Calculated properties

amorphous Ta₂O₅ with 4.7 OH/nm², reaction O-H* + O-Ta(NMe2)4* → (O)2Ta(NMe2)3* + HNMe2 (later ligand exchange; following O-H* + Ta(NMe2)5 → O-Ta(NMe2)4* + HNMe2; the grafted Ta is bonded to one O and one OH of the surface), surface cell area 1.27 nm² by r²SCAN+rVV10 (remark: not checked against measurements; one patch of a glass that a learned potential made) => E_rxn to fully separated products 0.20 eV, best-site reaction energy, products separated -0.07 eV, reaction energy with products still adsorbed -0.93 eV, E_des of the gaseous product 1.13 eV
AlClI* → AlCl* + I* on η2-CuAl(001) (Al/Cu-terminated, axis convention b < c < a) by RPBE//rev-vdW-DF2 (remark: this method puts whole depositions too far uphill) => reaction energy relative to isolated adsorbed species, without coadsorbate interactions -0.06 eV